We ran HISS on the Nb₄GaSb₂ (101) surface (space group I4/mcm) (8.9 Å film) and found that its density of states within about 0.2 eV of the Fermi level is 0.413 states/eV per atom.

When the Hf₂TiC₂ (001) surface (space group C2/m) (11.7 Å film) is calculated with r²SCAN+rVV10, the density of states within about 0.2 eV of the Fermi level is 0.424 states/eV per atom.

We ran MS-B86bl on the InPd₄Sb₃ (010) surface (space group Imm2) (16.8 Å film) and found that its density of states within about 0.2 eV of the Fermi level is 0.557 states/eV per atom.

We ran r²SCAN on a (100) surface slab of Sc₂Se (about 7 Å thick) and found that its density of states within about 0.2 eV of the Fermi level is 0.927 states/eV per atom.

We ran r²SCAN on TaRu₅Si₄ (space group P4/mmm) (remark: doubtful) and found that its density of states within about 0.2 eV of the Fermi level is 0.304 states/eV per atom.

We ran PBEsol on the Sc₆PtSe₂ (10-10) surface (space group P-62m) (12.9 Å film) and found that its density of states within about 0.2 eV of the Fermi level is 1.119 states/eV per atom.

When the CaPdBi (100) surface (space group Pnma) (11.1 Å film) is calculated with r²SCAN+SOC (remark: doubtful: the cells may differ in a second way, such as a distortion that only some of them made, so their differences needn't come from the stated change), the density of states within about 0.2 eV of the Fermi level is 0.457 states/eV per atom.

When the Hf₅MoFe₄ (110) surface (space group P4/mmm) (8.8 Å film) is calculated with r²SCAN+rVV10, the density of states within about 0.2 eV of the Fermi level is 0.871 states/eV per atom, the spin polarisation near the Fermi level is -26.13 % and the largest spin moment on one atom is 2.414 μB.